First-principles data

* IrNa$_{2}$Si$_{3}$ (P6$_{3}$/mmc, no. 194): DFT (r2SCAN) volumetric mass density 5.66 g/cm^3, decomposition energy (negative if stable) 29 meV per atom, E$_{coh}$ per atom 4.18 eV atom⁻¹, DOS at E$_{F}$ 0.29 per eV per atom
* TlYO2Br2 (P21/m): vdW-DF3-opt2 atomic volume 23.5 A^3/atom